First-principles data

* ordered Ba0.5Sr0.5HN (Amm2, No. 38): r2SCAN+D3(BJ) static k value 16.3
* FrCs2K3Br6 (C2/m, No. 12): r²SCAN static k value 5.2
* ordered Rb0.5Cs0.5ScTe2 (P-6m2, No. 187): r²SCAN static k value 13.9
* Sr2SnSe3 (P-3m1, No. 164): PBEsol (remark: doubtful) static k value 26.7
* ordered Mg0.5Zn0.5S0.25Te0.75 (Pmm2, No. 25), +3% uniaxial deformation along [100]: r²SCAN static k value 9.9
* MgAl2Se4 (I-42m, No. 121): LDA static k value 8.4
* YOF (P4/nmm): r²SCAN static k value 21.8
* BiSbO3 (Pna2_1, No. 33), +1.5% uniaxial deformation along [100]: PBEsol static k value 29.4